First-principles data

| formula | symmetry | system | method | result |
|---|---|---|---|---|
| Ca2AuPd | Fm-3m, no. 225 | - | r2SCAN meta-GGA | electronic DOS in a window of about ±0.2 eV centered on the Fermi energy 0.461 states/eV per atom |
| SbAlO2S | P4mm, no. 99 | - | DFT (PBEsol) | volume 15 A^3/atom |
| La4C4S3O | Cm | - | DFT (PBEsol) | orientationally averaged electronic relative permittivity ε_r,∞ 6.205; static refractive index n(0) averaged over directions 2.491 |
| MgNbVO2F8 | Cm, no. 8 | uniaxial strain ε = +1.2% along [100] | DD-PBE0 | theoretical energy gap 7.6 eV |